formula & system & functional & remark & O 1s BE (vs. E$_{vac}$ of the adsorbate-free surface, one-point calibration to experiment) [eV] & O 1s core-level shift with respect to the substrate line [eV] \\
\hline
α-cristobalite SiO$_{2}$(101) surface with 4.9 single silanol groups per nm² & surface O atom (bonded to Si, and to Al of the adsorbate; accepting an H bond from O; 0.2 Å below the adsorbate-free surface's top heavy atom) beside the adsorbed product of the step O-AlMe2* + O3 → O-AlMe(CH2-OOOH)* (earlier: AlMe3 monomer binds at O-H and loses Me as CH4), coverage 0.61 per nm² & PBEsol ΔSCF on r²SCAN+rVV10 geometries & its lab check passed, but had no case like this; the product may have lower forms & 537.05 & -0.89 \\